Simulation summary

| Compound | Space group | Case | Functional | Remark | Result |
|---|---|---|---|---|---|
| Zr3SiSe | Cmcm | +1.6% biaxial strain in the (001) plane | LDA | - | average DOS within approximately ±0.2 eV of the Fermi level 0.707 states/eV per atom |
| WOF3 | Cmcm, No. 63 | +2.4% (100) biaxial strain, out-of-plane dimension fixed | r²SCAN+rVV10 | without LO-TO splitting | highest optical phonon frequency at Γ 791 cm⁻¹ |
| CrTiSe2 | P-31m, No. 162 | - | PBEsol | doubtful | a-axis lattice constant 6.023 angstrom; unit-cell parameter c 6.405 angstrom; D_calc 6.381 g/cm^3; mean NN distance 2.560 angstrom |
| NiRhAs | F-43m, No. 216 | - | r²SCAN | - | electron-phonon resistivity at 300 K 13.9 μΩ·cm |
| Ga2InP2As | I-4m2, No. 119 | P = 2 GPa | PBEsol+D3 | - | calculated direct gap E_g,dir 0.848 eV |
| Sn2ZnCdO6 | R3, No. 146 | - | HISS | - | effective mass of electrons 0.27 m_e |
| MoPtNi2 | I4/mmm | - | PBEsol | - | electron-phonon resistivity at 300 K 16.4 μΩ·cm |
| Al2CoLaAg | P4/mmm, No. 123 | fixed MgLaCoAl2 cell | PBEsol+SOC | - | total magnetic moment per atom 0.00 Bohr magnetons per atom |
| Ga3ZrHf2 | Cmmm, No. 65 | - | HSE06 | - | E_form -0.49 eV per atom |
| Sb3GaN2As2 | Amm2, No. 38 | - | PBEsol | - | volume per atom 19.4 Å^3/atom |
| MoRb2O2S2 | C2/c, No. 15 | - | r²SCAN | without LO-TO splitting | highest optical phonon frequency at Γ 884 cm⁻¹ |
| GaSr2Si | Amm2, No. 38 | - | r²SCAN | doubtful | electron-phonon resistivity at 300 K 73.6 μΩ·cm |